Formula, System, Theory, Remark, Result
2H-WS2 (space group P63/mmc) with Nb replacing 3.12% of the W atoms (5.7×10²⁰ cm⁻³), "bulk layered material, ordered neutral dopants, lattice constants fixed at pristine r2SCAN+rVV10 values, SOC neglected", TASK on r²SCAN+rVV10 geometries, not checked against measurements, energy of the conduction valley at 0.25 of the way from K to H relative to the band edge (undoped host) 0.022 eV; change on doping in the energy of the conduction valley at 0.25 of the way from K to H relative to the band edge 0.022 eV
isolated neutral B–Co atom pair, "ΔE = E_pair − ΣE_atom, lowest electronic state identified", scalar-relativistic Hartree-Fock, not checked against measurements, interaction energy at a separation of 0.35 Å 772.2 eV; interaction energy at a separation of 0.4 Å 551.9 eV; interaction energy at a separation of 0.45 Å 404.5 eV; interaction energy at a separation of 0.5 Å 298.8 eV; interaction energy at a separation of 0.6 Å 163.8 eV; interaction energy at a separation of 0.7 Å 91.20 eV
interstitial hydrogen in amorphous gallium zinc oxide (Ga:Zn = 1:1), -, HSE06, a learned potential made the glass; not checked against measurements; the RPA puts such levels lower in energy, "σ[ε(+1/-1)] across samples (lowest-energy site for each q, only the hydride for q = -1) 0.15 eV; sample-to-sample standard deviation of the ε(+1/-1) charge transition level, each charge state at its most stable site 0.14 eV"
Al, Au on a lattice site, PBEsol, this method missed its lab check, defect relaxation volume -1.0 Å^3; strain derivative of the formation energy under tensile biaxial strain in the (111) plane 6 meV/%; formation energy change per unit tensile strain under [100] uniaxial stress 2 meV/%
RuF2Cl2 → RuF2Cl + Cl (gas phase), -, PBE0-D3(BJ)//ωB97X-D3(BJ), not checked against measurements; a ground state's spin is unsure, bond dissociation energy at 0 K 2.18 eV
"GaN (wurtzite), Lu content 8.33% of cation sites", "(0001) film, 0% biaxial strain, one Ga44Lu4N48 SQS, single-domain", PBEsol, not checked against measurements, C11 312 GPa; C12 128 GPa; C13 104 GPa; C33 324 GPa; C44 83 GPa
sapphire (Al2O3), "Pd substitutional on Al, q = +1, without phonon-carrier scattering, orientational average", r²SCAN + T-matrix and Boltzmann transport, this method missed its lab check on dopants that give free carriers; the defect's scattering is probably a little low, "κph (T = 300 K, n_def = 1 × 10¹⁷ cm⁻³) 39.5 W/m-K; phonon thermal conductivity at 300 K and a defect density of 1 × 10¹⁸ cm⁻³ 39.4 W/m-K; κph (T = 300 K, n_def = 1 × 10¹⁹ cm⁻³) 38.2 W/m-K; lattice thermal conductivity (LTC) with 1 × 10^20 defects/cm^3 at T = 300 K 31.1 W/m-K; lattice thermal conductivity (LTC) with 1 × 10^21 defects/cm^3 at T = 300 K 16.3 W/m-K"
gas-phase reaction tmeda → CH3N(CH3)CH2CH2 + N(CH3)2, tmeda: tetramethylethylenediamine, a collision-limit estimate on ωB97M(2)//PBE0-D3(BJ) with Lindemann falloff, not checked against measurements, log10 of the upper limit to the rate constant in s⁻¹ at 300 °C in 100 Pa of N2 -8.6